First-principles data

According to HSE06 on r2SCAN geometries, a metal with a share of the trapped electrons at an O vacancy holding one H (charge -1; with two electrons trapped on metals) in amorphous indium gallium oxide with an atomic In:Ga ratio of 1:1 (remark: such values missed their lab check, which had only other elements; a learned potential made the glass; some sites may ionize in a larger cell; most sites are probably less stable than at charge +1) has an absolute value of C_Q(¹¹⁵In), averaged over 13 In-occupied sites of 305 MHz, a smallest ¹¹⁵In NMR quadrupolar coupling magnitude C_Q among 13 sites where the atom in question is indium of 135 MHz, a highest absolute value of C_Q(¹¹⁵In) across 13 sites occupied by indium of 532 MHz, a standard deviation (1σ) of the magnitude of the ¹¹⁵In quadrupolar coupling constant C_Q over 13 In sites of 117 MHz, a site-averaged magnitude of C_Q for ¹¹⁵In coordinated to 4 O (4 sites) of 281 MHz and a site-averaged magnitude of C_Q for ¹¹⁵In coordinated to 5 O (4 sites) of 206 MHz.
At the HSE06 ΔSCF on r2SCAN geometries level, the (Ge_Si + O_i) complex in alpha-quartz SiO2 (charge 0, atom: O with 1 O at 1.48 Å and 1 Ge at 1.77 Å, bonded to the defect's own O) (remark: such values missed their lab check) shows an O 1s core-level shift relative to the perfect crystal of 0.97 eV.
At the r2SCAN + T-matrix and Boltzmann transport level, In on Si's site in 3C-SiC (F-43m) (charge -1, no free-carrier scattering, 1e20 defects/cm³) (remark: this method missed its lab check on dopants that give free carriers; may not be converged in the phonon mesh) shows a lattice thermal conductivity at 300 K with defect scattering from the mass difference only of 213 W m⁻¹ K⁻¹.
According to r²SCAN, a Zn atom (bonded to 4 O; 3.95 Å from the defect) at an O vacancy holding one H (charge -1; as H on metal; the missing O was bonded to 2 In and 1 Ga; nearest metals Zn at 1.7 Å, In at 2.0 Å, In at 2.5 Å, Zn at 3.0 Å and Ga at 3.5 Å) in amorphous InGaZnO4 (cooled at 270 K/ps) (remark: not checked against measurements; a learned potential made the glass; it may ionize in a larger cell; metals trap two of the electrons, and in HSE06 such forms are almost never as stable as charge +1; without the cell's charged background, about 0.2 eV higher per unit of positive charge; with the core hole its sign may differ) has a ΔE_B(Zn 1s, initial state) with respect to the pristine-film Zn average of 0.43 eV and an initial-state Zn 1s core-level shift (CLS) from the same atom's binding energy in the pristine structure of 0.25 eV.
According to a mean-field microkinetic model on rev-vdW-DF2 (worse than guessing on published processes), the thermal ALD cycle MoOCl4 / purge / Al(CH3)3 / purge for Mo on Mo(321) (doses: 10 Pa for 2 s then 100 Pa for 10 s, with 5 s purges) (remark: this model missed its lab check; every site acts as a step edge in the model; saturation is unsure, as dense layers rebuild the surface; no growth of Mo, with solid C favoured; that may be false, as this functional puts deposition too far uphill) has a net Mo deposition per ALD cycle at 200 °C of 0.00 atoms/nm².
According to HSE06-D3(BJ)//r2SCAN+rVV10, the reaction Hf(NH3)2* + 4 F* → Hf vacancy + HfF4(NH3)2(g) at a top Hf atom (originally bonded to 6 F) on amorphous HfF4 (1.39 nm^2 surface supercell) (remark: not checked against measurements; one site of one small amorphous model) has an etch product desorption energy of 3.56 eV.
At the PBE0-D3(BJ)//ωB97X-D3(BJ) level, the gas-phase dissociation Rh(CO)(PMe3) → Rh(PMe3) + CO (remark: not checked against measurements) shows a bond dissociation energy (BDE) at 0 K of 1.90 eV.
At the r²SCAN level, an O atom (bonded to 1 In and 2 Ga; 3.71 Å from the defect) at an O vacancy (charge 0; the missing O was bonded to 1 In and 3 Ga; nearest metals Ga at 1.3 Å, In at 2.2 Å, Ga at 2.4 Å, Ga at 3.0 Å and In at 3.5 Å) in amorphous indium gallium oxide with an atomic In:Ga ratio of 1:5 (remark: such values missed their lab check; a learned potential made the glass) shows a ¹⁷O quadrupole coupling constant (C_Q) of 5.95 MHz and a η_Q of 0.19.
At the HSE06 on r2SCAN geometries level, an O atom (bonded to 2 In and 2 Zn; 2.83 Å from the defect) at an O vacancy holding two H (charge 0; as two H on metals; the missing O was bonded to 2 In and 2 Zn; nearest metals In at 2.1 Å, Zn at 2.2 Å, Zn at 2.3 Å, In at 2.3 Å and Zn at 3.3 Å) in amorphous indium zinc oxide with an atomic In:Zn ratio of 2:1 (remark: such values missed their lab check; a learned potential made the glass) shows a ¹⁷O quadrupole coupling constant (C_Q) of -1.59 MHz.
According to r2SCAN+rVV10, the reaction Si-OH + HF → Si-F + H2O of one molecule with one Si-OH bond in non-crystalline SiO2 with 1 mol of OH per 6 mol of Si (simulation cell Si36O75H6) (one site selected for a low-lying product, d(Si–O) = 1.6 Å, ∠Si–O–H = 118°, attacked Si with 4 O neighbors, leaving O with 1 H and 1 Si) (remark: barely checked against measurements; the glass is a bond-switching model; probably about 0.2 eV too low, to judge by coupled cluster on molecules; the highest of 2 saddles) has a relative TS energy ΔE_TS (w.r.t. the gas-phase reactant and guest-free glass) of 0.72 eV and a barrier to reaction from the molecule's energetically most favourable state beside the bond of 1.06 eV.
According to ωB97M-V//r2SCAN+rVV10, the reaction Mg* + Cl* + Hacac(g) → Mg(acac)* + HCl(g) at a top Mg atom (originally bonded to 5 Cl) on MgCl2(10-14) facet (1.56 nm^2 surface supercell) (remark: not checked against measurements) has a reaction energy for uptake of the ligand of -0.23 eV.
At the HSE06 on r2SCAN geometries level, an O atom (bonded to 2 In and 1 Ga; 3.60 Å from the defect) at an O vacancy holding one H (charge +1; as H on metal; the missing O was bonded to 3 In; nearest metals In at 2.1 Å, In at 2.2 Å, In at 2.3 Å, In at 3.5 Å and In at 3.8 Å) in amorphous In-Ga-Zn-O (In:Ga:Zn = 10:1:1) (remark: such values missed their lab check; a learned potential made the glass) shows a ¹⁷O quadrupole coupling constant (C_Q) of 5.76 MHz.
According to r2SCAN+rVV10, the reaction Si-C + NH3 → Si-NH2 + H-C of one molecule with one Si-C bond in hydrogenated amorphous silicon carbonitride (SiCN:H) with 21% H (modelled as Si46N32C26H28) (at one 1.9 Å bond picked as typical, with the attacked Si bonded to 2 N and 2 C, and the leaving C to 2 H and 2 Si at angles of 107°, 110° and 112° to the bond, before the molecule comes) (remark: the glass is a bond-switching model) has an attacked-Si Bader charge of 2.89 e and a Bader charge q(C) of the leaving atom of -1.38 e.
At the ωB97M-V/SMD//B3LYP-D4 level, the first intermediate in the aqueous cleavage of the Ga-Sb bond of Ga(OH)2(H2O)-SbH2 (a cluster model of GaSb) by HF (3 further explicit waters, etchant at 1 mol/L, a path on which the metal first binds the new group; at this point: with the bond whole and a new group other than water on the metal) shows a Wiberg index of the scissile Ga–Sb bond to the leaving group of 1, an intrinsic atomic orbital (IAO) charge on the Ga center of 1.02 e, an IAO charge on the leaving Sb of 0.15 e and a Wiberg bond index (WBI) for the new Ga-F bond of 0.55.
At the r²SCAN level, amorphous SiBCN with 8% H and one added La atom (lowest-energy site per supercell, averaged over supercells) (remark: not checked against measurements; the glass is a bond-switching model; the guest binds to a flaw of the glass in some cells; a charge between them is left out, as it didn't stay on the guest) shows a (+3/+1) transition level above the valence band of 0.53 eV.
At the RPBE//rev-vdW-DF2 level, Co(CH3N(CH3)CH2CHN(CH3)CH3)Cl2(ad) → CoCl2(ad) + CH3N(CH3)CH2CHN(CH3)CH3(ad) on CoSi2(111) (Si-terminated) (remark: this method puts whole depositions too far uphill; a bond is so stretched that an adsorbate may be little more than its pieces) shows a reaction energy E_rxn, non-interacting separate adsorbates of -0.46 eV.
At the RPBE level, pseudomorphic Hf on bare TaC(100) (remark: the same calculation in r2SCAN+rVV10 missed its lab check on wetting) shows a ΔE per atom for adding monolayer 1 from unstrained bulk metal (< 0 for wetting) of 0.02 eV, an energy per atom to add ML 2, referenced to strain-free bulk metal of -0.14 eV, an energy per atom to add ML 3, referenced to strain-free bulk metal of 0.09 eV, a surface energy change Δγ at 1 ML, with the film metal referenced to its bulk of 0.03 J m⁻² and an adsorption energy per atom of the first monolayer, free-atom reference (positive = exothermic) of 5.87 eV.
According to HISS + one-dimensional multiphonon theory with HSE06 coupling, Co_Hf in monoclinic HfO2 (total magnetic moment 4 μB for q = +1 and 5 μB for q = 0, metastable configuration at q = +1) (remark: the same atoms are lower as another defect; may be a broken-symmetry spin state; the host also self-traps holes; from an extrapolated curve; near or past the s-wave limit, so it only shows fast capture; such values missed their lab check badly, and real capture can be far faster) has a direct multiphonon hole capture cross-section at 300 K, charge state 0 of 2.9e-14 cm².
At the a collision-limit estimate on PBE0-D3(BJ) level, the gas-phase reaction AlF3(CO) → AlF3 + CO (remark: not checked against measurements) shows a maximum possible log10 k∞ at 200 °C, k∞ in s⁻¹ of 9.9, a maximum possible log10 k∞ at 300 °C, k∞ in s⁻¹ of 11.1 and a maximum possible log10 k∞ at 400 °C, k∞ in s⁻¹ of 11.9.
According to rev-vdW-DF2, Br overlayer of adatoms on Si-terminated TaSi2(10-12) (cell cross-section 1.53 nm^2) (remark: the surface itself rearranges; may be far too high, as forms that rebuild the surface were set aside) has a work function Φ at 9.8 nm⁻² of 5.15 eV, an average net Bader charge on each adsorbate at 9.8 nm^-2 of -0.53 e, a work function Φ at 10.5 nm⁻² of 5.18 eV and an average net Bader charge on each adsorbate at 10.5 nm^-2 of -0.54 e.
At the r²SCAN level, lutetium-doped wurtzite AlN (33.3% of cation sites) (single-domain (0001) epitaxial film, +2% biaxial strain, alloy modeled by one Al32Lu16N48 SQS) (remark: not checked against measurements) shows a piezoelectric tensor component e33 of 2.61 C/m², a piezoelectric tensor component e31 of -0.67 C/m², a piezoelectric tensor component e15 of -0.16 C/m² and a piezoelectric modulus e31,f of a laterally clamped film of -2.25 C/m².
According to transition-state theory on optB88-vdW//r2SCAN+rVV10, the reaction [C11H19O2]* + Hf(NMe2)4 → NMe2* + [C11H19O2]Hf(NMe2)3* (Hf(NMe2)4 = tetrakis(dimethylamido)hafnium) at a full inhibitor layer of 2,2,6,6-tetramethyl-3,5-heptanedione (enol) (bound by Hthd → C11H19O2* + ½ H2; 1.3 per nm²) on bare Cu(111) (1.48 nm² cell, gas at 10 Pa) (remark: not checked against measurements; a product has no bond to the surface, and might desorb; an unconfirmed saddle; with estimated vibrations) has a log10 of the rate constant of the reverse reaction in s⁻¹ at 250 °C of 5.9.
According to rev-vdW-DF2, the ring species cyclo[CH2CH2CH2CH2CH2CH2CH2CH2] adsorbed on Si-terminated PtSi(011), axes ordered b < a < c (remark: this method missed its lab check) has a ΔE_ads (negative for stable adsorption) of -0.58 eV and a formation energy referenced to gas-phase CH4 and H2 of 4.88 eV.
At the r²SCAN level, a non-defective In–O bond near the a-Al2O3/In2O3(001) (bixbyite) interface (0.6 Å into the bixbyite In2O3 from interface 2, total charge 0, reaction: In-O + H2 → In-H + H-O) (remark: one path at one site in one model; not checked against measurements) shows a forward reaction barrier of 1.37 eV.